First-principles data

HfZrSn$_2$S$_8$ (C2/m, #12), +1.2% (001) biaxial strain / SevenNet-l3i5 (machine-learned potential) / strain-induced change in total energy 1.618 meV/atom / avg. in-plane stress (+ = tension) 0.866 GPa